- amorphous Zr80Y13Al7 oxide: r2SCAN meta-GGA (remark: a learned potential made the glass) dielectric constant κ (static) 21.8
- Ge35As30S35 glass (at.%): r2SCAN with HSE06's shift (remark: a learned potential made the glass; this method failed a lab check: Tauc gap, between like materials) calculated Tauc band gap 1.10 eV
- amorphous Ta63La27Si10 oxide: r2SCAN+rVV10 (remark: a learned potential made the glass) material density 6.841 g/cm^3, elastic modulus (E) 80.7 GPa, avg. CN of cations 5.99, average distance between bonded atoms 2.137 Å, formation energy E_f -3.23 eV per atom
- (Ta2O5)0.449(HfO2)0.551 glass: r2SCAN with HSE06's shift (remark: a learned potential made the glass) calculated Tauc band gap 4.73 eV, refractive index (633 nm) 2.083